DFT results

Si(111):H (1 H per top Si) + 5.2 HF/nm², recoil ejection of SiF3 from the surface, 6.271 eV of recoil energy imparted along the outward normal to the entire SiF3 moiety, attached via 1 Si–Si bond with its Si lying 1.13 Å beneath the topmost atom, 1.15 nm² simulation cell, 0 K, single run by r2SCAN molecular dynamics → force on the SiF3 group directed back towards the surface at 146.8 fs 0.06 eV/Å, force on the SiF3 group directed back towards the surface at 191.8 fs 1.42 eV/Å